Simulation summary

Formula, Space group, Method, Cell volume per atom [Å³ per atom]
Cl2LiRb, "Cmcm, No. 63", r2SCAN, 26.8